Simulation summary

1. transition state of the gas-phase reaction HfCpCl3 + Si(OH)2(OSiH3)2 → Hf(OSi(OH)(OSiH3)2)Cl3 + CpH, singlet path; second reactant: a molecular model of a geminal silanol; surface modeled: silica: ωB97X-D3(BJ) (remark: another of the model's groups binds in the highest saddle, which may lie too low) r_H–C (forming bond) 1.43 Å, Mayer bond order (MBO) of the H–C bond being formed 0.45
2. amorphous SiO2 film surface with an areal OH density of 4.1/nm², reaction O-[C3H9Si]* + MoOCl4 → O-MoCl4(O[C3H9Si])* at a full inhibitor layer of (dimethylamino)trimethylsilane (bound by SiMe3(NMe2) + H* → SiC3H9* + C2H7N; 2.8 per nm²), 1.45 nm² surface unit cell, gas-phase pressure of 10 Pa: transition-state theory on HSE06-D3(BJ)//r2SCAN+rVV10 (remark: not checked against measurements; one patch of a glass that a learned potential made; the slab has a lower form; with estimated vibrations) activation energy for reaction out of the adsorbed state from the Arrhenius equation at 400 °C 2.05 eV, log10[k(400 °C)/s⁻¹] for the adsorbed precursor state reacting -3.7, log10 of the reverse rate constant in s⁻¹ at 400 °C 1.7, log10 of the gross forward rate per site in s⁻¹ at 400 °C, not corrected for the reverse reaction -12.5
3. substitutional W atom in the topmost atomic layer of the stepped Rh(211) surface: r2SCAN+rVV10 on rescaled rev-vdW-DF2 geometries (remark: the same calculation in rev-vdW-DF2 missed its lab check on pure metals; the slab may have a lower magnetic state) W_Rh defect formation energy with chemical potentials from solid W and solid Rh 0.00 eV, impurity segregation energy, E(this site) − E(same site type 4.5 Å deep) 0.86 eV
4. F⁻ + HfF3(NH3)⁺ ion-pair channel of gas-phase HfF4(NH3) under electron impact: CCSD(T)//ωB97X-D3(BJ) (remark: not checked against measurements) thermodynamic energy threshold E_thr at 0 K 9.59 eV
5. bare Mo(110) surface, reaction Ta(NtBu)(NMe2)3 → C10H26N4Ta* + H* (by C-H scission; Ta(NtBu)(NMe2)3 = (tert-butylimido)tris(dimethylamido)tantalum), 1.12 nm² periodic slab model: r2SCAN+rVV10 (remark: crowded by its periodic images) C–H separation at the saddle point for the bond that breaks 1.39 Å, lower bound on the imaginary frequency of the transition state 954 cm⁻¹
6. WCl6 adsorbed on the bare (0001) facet of Ru, coverage 0.99 per nm², reacted: split into WCl4 (on Ru) and 2 × Cl (on Ru), 2 W-Cl bonds opened: vdW-DF2 (remark: the same calculation in r2SCAN+rVV10 missed its lab check; other products may be lower) energy of reactive adsorption from the gas phase, negative for exothermic adsorption -4.75 eV
7. amorphous HfO2 film surface with an areal OH density of 6.7/nm², reaction Hf(NMe2)4 → HfC8H24N4(H)* (in which the surface's O-H bond parts, with what it took from the surface in brackets; Hf(NMe2)4 = tetrakis(dimethylamido)hafnium) at a full inhibitor layer of hexanethiol (bound by HexSH + OH* → C6H13S* + H2O; 4.2 per nm²), less one molecule per cell,, 1.19 nm² periodic slab model: r2SCAN+rVV10 (remark: not checked against measurements; from a constrained structure, not a true saddle; one patch of a glass that a learned potential made; the reference layer relaxed to a lower form; the top may be a constrained point on the way into the layer) ΔETS (vs. separated reactants) -0.39 eV, inhibitor-induced shift in transition-state energy (inhibited minus uninhibited surface, each at its best site) 2.06 eV
8. amorphous InGaZnO4 (cooled at 3 K/ps), O atom (bonded to 1 In, 2 Ga and 1 Zn; to 1 In, 1 Ga and 1 Zn without the defect; 2.48 Å from the defect) at an O vacancy holding two H (charge 0; as two H on metals; the missing O was bonded to 3 Ga; nearest metals Ga at 1.6 Å, Ga at 2.1 Å, Ga at 2.8 Å, Ga at 2.9 Å and Zn at 3.3 Å): LAK on r2SCAN geometries (remark: such values missed their lab check; a learned potential made the glass; includes a lasting rearrangement of the glass) C_Q(¹⁷O) 3.67 MHz
9. amorphous multicomponent oxide with In, Ga and Zn cations in a mole ratio of 5:1:6, O atom (bonded to 1 In and 2 Zn; to 2 In and 2 Zn without the defect; 3.41 Å from the defect) at interstitial H (charge -1; as H on metal; nearest metals Zn at 1.6 Å, Zn at 1.7 Å, In at 2.7 Å, In at 3.4 Å and Ga at 3.6 Å): LAK on r2SCAN geometries (remark: such values missed their lab check; a learned potential made the glass; usually not the lowest form at this charge; includes a lasting rearrangement of the glass) C_Q(¹⁷O) 3.52 MHz
10. the reaction Ti(N(CH3)2)2Cl2(g) + Si2Cl6(g) + 3 H2(g) → TiSi2(s) + 2 CH3NCH2(g) + 8 HCl(g): r2SCAN+rVV10//rev-vdW-DF2 (remark: this method missed its lab check, putting depositions too far uphill) electronic reaction energy ΔEr 9.55 eV, ΔrG at 200 °C, pi = 1 bar for every gas 5.77 eV, ΔrG at 300 °C, pi = 1 bar for every gas 5.07 eV, ΔrG at 400 °C, pi = 1 bar for every gas 4.36 eV
11. bare W(110) surface, reaction C2H3O2* + NH3 → AcOH + NH2* at a full inhibitor layer of acetic acid (bound by AcOH → C2H3O2* + ½ H2; 7.4 per nm²), 1.48 nm² surface unit cell, gas-phase pressure of 10 Pa: transition-state theory on r2SCAN+rVV10 (remark: this method missed its lab check on layers' densities and losses) activation energy for reaction out of the adsorbed state from the Arrhenius equation at 250 °C 1.55 eV, log10 of the pre-exponential factor for the reaction from the adsorbed state in s⁻¹ at 250 °C 9.9, log10[k(250 °C)/s⁻¹] for the adsorbed precursor state reacting -5.0, log10 of the reverse rate constant in s⁻¹ at 250 °C 9.7, EA (Arrhenius) for volatile product desorption at 250 °C 0.76 eV, log10 of the frequency factor for desorption of the gaseous product in s⁻¹ at 250 °C 18.9
12. AlN(10-10) surface with each top-layer Al capped by one NH2 and each top-layer N by one H, band of the twist of NH2 bonded to Al and Hf (mixed with the bend of NH bonded to three Al; wag of NH2 bonded to Al and Hf; one mode per cell) at the reacting site after the step N-H* + HfCl4 → N-HfCl3* + HCl, slab model with a cell area of 0.9 nm²: rev-vdW-DF2 (remark: not checked against measurements; the product may have lower forms) IR intensity per cell with the field normal to the surface 25 km/mol